Computed values

| Crystal | Space group | Case | Method | Remark | Result |
|---|---|---|---|---|---|
| wurtzite aluminium nitride | - | substitutional Sc on the Al site neighboring substitutional Hf on the Al site, charge -1, spin 1, about Cs symmetry, nucleus: Sc with 4 N at 2.09 to 2.15 Å, part of the defect, 2.79 Å from the atom with the most spin | DD-PBE0 on HSE06 geometries | not checked against measurements | quadrupole coupling eQVzz/h of ⁴⁵Sc -17.4 MHz |
| monoclinic ZrO2 | P21/c | Ge on Zr's site next to Sc on Zr's site, charge 0, spin 1/2, about C1 symmetry, nucleus: Sc with 6 O at 2.05 to 2.28 Å, part of the defect, 2.85 Å from the atom with the most spin | r2SCAN on HSE06 geometries | not checked against measurements; a lower, rearranged state exists | quadrupole coupling eQVzz/h of ⁴⁵Sc -31.4 MHz |
| monoclinic hafnium(IV) oxide | - | substitutional Sc on the Hf site neighboring substitutional N on the O site, charge +1, spin 1/2, on the O site with 3 Hf at a mean 2.08 Å, about C1 symmetry, nucleus: Sc with 6 O at 2.05 to 2.26 Å and 1 N at 2.13 Å, part of the defect, 2.13 Å from the atom with the most spin | DFT-HSE06 | not checked against measurements | quadrupole coupling eQVzz/h of ⁴⁵Sc 21.7 MHz; field-gradient asymmetry η 0.53 |
| alpha-aluminum(III) oxide | No. 167 | substitutional Sc on the Al site, charge -1, spin 1/2, about C1 symmetry, nucleus: Sc with 6 O at 2.04 to 2.19 Å, part of the defect and with the most spin | PBEsol on HSE06 geometries | not checked against measurements | quadrupole coupling eQVzz/h of ⁴⁵Sc 3.16 MHz |